Computed values

At the GGA-PBEsol level, ZrTaC2 (P4/mmm) shows an electronic DOS in a window of about ±0.2 eV centered on the Fermi energy of 0.284 states/eV per atom and an average Fermi velocity of 7.512 10⁵ m/s.
At the r²SCAN level, NbMoCSi (R3m) shows an electronic DOS in a window of about ±0.2 eV centered on the Fermi energy of 0.820 states/eV per atom and an average Fermi velocity of 3.650 10⁵ m/s.
According to LDA, Ir2Si (P63/mmc) has an electronic DOS in a window of about ±0.2 eV centered on the Fermi energy of 0.473 states/eV per atom.
According to GGA-PBEsol, NbMoN2 (P-3m1) has an electronic DOS in a window of about ±0.2 eV centered on the Fermi energy of 0.397 states/eV per atom.
According to GGA-PBE, LaNi2Si2 (I4/mmm) (under an applied pressure of 3 GPa) has an electronic DOS in a window of about ±0.2 eV centered on the Fermi energy of 0.761 states/eV per atom.
At the optB86b-vdW level, TaSnS4 (P2/m) (at the lattice parameters of TaPtS4) shows an electronic DOS in a window of about ±0.2 eV centered on the Fermi energy of 0.389 states/eV per atom.
According to GGA-PBE, RuCo2Si6 (P-3m1) (at 10 GPa) has an electronic DOS in a window of about ±0.2 eV centered on the Fermi energy of 0.332 states/eV per atom.
According to GGA-PBE, Ti2CSn MAX phase (P63/mmc) (+1.6% biaxial strain in the (0001) plane) has an electronic DOS in a window of about ±0.2 eV centered on the Fermi energy of 0.462 states/eV per atom.
At the r²SCAN level, hcp Zn (P63/mmc) (biaxially strained by +2.25% in the (11-20) plane) shows an electronic DOS in a window of about ±0.2 eV centered on the Fermi energy of 0.188 states/eV per atom, an average Fermi velocity of 14.26 10⁵ m/s and an average in-plane stress (tensile positive) of 3.873 GPa.
At the WC level, SbO2 (I41/amd) shows an electronic DOS in a window of about ±0.2 eV centered on the Fermi energy of 0.229 states/eV per atom.
According to r²SCAN, TiMoN (R3m) has an electronic DOS in a window of about ±0.2 eV centered on the Fermi energy of 0.495 states/eV per atom and an average Fermi velocity of 4.055 10⁵ m/s.
According to rSCAN, hexagonal NbB2 (under an applied pressure of 10 GPa) has an electronic DOS in a window of about ±0.2 eV centered on the Fermi energy of 0.314 states/eV per atom and an average Fermi velocity of 8.832 10⁵ m/s.